DFT results

* monoclinic HfO₂, vacant oxygen site, O site surrounded by 3 Hf atoms averaging 2.08 Å away, m_tot(q = +1) = 1 μB, m_tot(q = 0) = 0 μB, q = 0 not in its ground-state configuration: HISS (remark: the host also self-traps holes; such values missed their lab check) photoluminescence linewidth at 0 K for recombination of a valence-band hole with the defect in charge state 0 0.50 eV
* amorphous Ta₂O₅ with 4.7×10¹⁴ OH/cm², reaction O-H* + Si(nPr)(OMe)3 → O-Si(nPr)(OMe)2* + MeOH (Si(nPr)(OMe)3 = trimethoxy(propyl)silane), at a gas pressure of 10 Pa, in a 1.27 nm² simulation cell: transition-state theory on rev-vdW-DF2//r2SCAN+rVV10 (remark: this method missed its lab check on sticking probabilities; one patch of a glass that a learned potential made; other bonds change too; the saddle may be that of another motion; the slab has a lower form) log10 of the back-reaction rate constant in s⁻¹ at 250 °C -2.4